Calculated properties

At the PBEsol level, the (110) surface of Cs3BAs2 (C2/c) (13.5 Å film) shows a valence band maximum below the vacuum level of 2.60 eV.
According to HSE06, the (010) surface of In3GaPAs3 (Cm) (4.2 Å film) has a valence band maximum below the vacuum level of 5.63 eV.
According to LDA, the (010) surface of Rb2P2MnS6 (P21/c) (12.2 Å film) has a valence band maximum below the vacuum level of 4.17 eV.
According to PBEsol, the (101) surface of alpha-TeO2 (P41212) (12.2 Å film) has a valence band maximum below the vacuum level of 6.13 eV.
At the PBEsol level, a La2MgNbO6(11-20) slab (R-3) (thickness t = 11.4 Å) shows a valence band maximum below the vacuum level of 3.38 eV.
According to HISS, V substituting for Zr in a sheet of ZrTiI4 (1 in 6) has a valence band maximum below the vacuum level of 4.65 eV.
According to r2SCAN, a zinc orthosilicate(101) slab (I-42m) (thickness t = 8.1 Å) has a valence band maximum below the vacuum level of 7.37 eV.
At the r2SCAN level, an As4In5P(100) slab (Imm2) (thickness t = 6.4 Å) shows a valence band maximum below the vacuum level of 5.19 eV.
At the PBEsol level, a bismuth orthoniobate(010) slab (C2/c) (thickness t = 5.6 Å) shows a valence band maximum below the vacuum level of 7.52 eV.
According to WC, a Cs2SbTl(100) slab (Imm2) (thickness t = 9.2 Å) has a valence band maximum below the vacuum level of 1.47 eV.
At the r2SCAN+D3(BJ) level, a 2D form of Hf2Se8TiZr (P2) (thickness 1 layer) shows a valence band maximum below the vacuum level of 5.77 eV.
At the r2SCAN level, an As2Ga5P3(100) slab (C2) (thickness t = 17.5 Å) shows a valence band maximum below the vacuum level of 4.96 eV.